SnGeS4 (P-421m); r²SCAN; computed band gap: 0.00 eV
Pt2GeSi (P4/mmm), on the lattice of Ru2GeSi; GGA-PBEsol; density of states N(E) averaged over approximately EF ± 0.2 eV: 0.311 states/eV per atom